TaNb3Co4P4 [Pm]
functional: PBEsol
volume: 12.4 Å3/atom

TiSi2C3 [Imm2]
functional: GLLB-SC
effective mass of electrons: 0.39 m_e